r²SCAN+rVV10 predicts that the Sb_Ge defect in monoclinic PtPdGeSi [No. 11] (1 in 8) has an electronic density of states near the Fermi level (within about 0.4 eV) of 0.268 states/eV per atom.